Within PET-OMat-S (machine-learned potential), gallium incorporated on the cadmium sublattice in zinc-blende cadmium telluride (1 in 16) is found to have a substitutional energy of 0.59 eV.
Germanium incorporated on the antimony sublattice in ordered AlAs₀.₅Sb₀.₅ (space group R3m, rhombohedral) (1 in 7) was studied in rSCAN (remark: doubtful: it includes the strain energy of another functional's geometry), where its substitutional energy equals 0.88 eV.
Within PBEsol+D3, mercury incorporated on the gallium sublattice (site 3 of 3) in Ga₃AlN₃P (space group P3m1, trigonal) (1 in 12) (remark: doubtful: it includes the strain energy of another functional's geometry) is found to have a substitutional energy of 2.06 eV.
Within PET-OMat-S+D3(BJ) (machine-learned potential), nitrogen incorporated on the sulfur sublattice (site 2 of 3) in ordered MoS₁.₅Se₀.₅ (space group P3m1, trigonal) (1 in 12) is found to have a substitutional energy of 1.98 eV.
Within AM05, S substituting for B (site 1 of 2) in YSc3B8 (space group P6/mmm) (1 in 16) (remark: doubtful: it includes the strain energy of another functional's geometry) is found to have a substitutional energy of 0.16 eV.
Within PBEsol, F substituting for O in Cu2O (space group P42/nnm) (under +0.8% of biaxial strain in the (001) plane, 1 in 8) is found to have a substitutional energy of 1.46 eV.
Aluminum incorporated on the germanium sublattice in GeSi₂O₆ (space group C2, monoclinic) (1 in 4) was studied in PBEsol, where its substitutional energy equals -0.99 eV.
Within PBEsol, tin incorporated on the arsenic sublattice (site 2 of 4) in GaAl₅As₆ (space group Pmm2, orthorhombic) (1 in 12) is found to have a substitutional energy of 1.90 eV.
Manganese incorporated on the titanium sublattice in ZrTiNbN₃ (space group I4mm, tetragonal) (1 in 5) was studied in MACE-MPA-0 (machine-learned potential), where its substitutional energy equals 2.95 eV.
P substituting for N in MoN (space group P3m1) (1 in 18) was studied in PBE, where its substitutional energy equals 0.86 eV.
Te substituting for S (next to 3 Nb) in NbSnS4 (space group P-3m1) (1 in 16) was studied in PBE+D3(BJ), where its substitutional energy equals 0.96 eV.
Lithium incorporated on the lead sublattice (next to 5 S and 1 Te) in Pb₇S₅Te₂ (space group P1̄, triclinic) (1 in 14) was studied in r²SCAN, where its substitutional energy equals -0.46 eV.